[HSE06 hybrid DFT] Nb3N in P-6m2, no. 187, on the lattice of Re3N: density of states within about 0.2 eV of the Fermi level = 0.584 states/eV per atom, mean Fermi velocity = 4.717 10⁵ m/s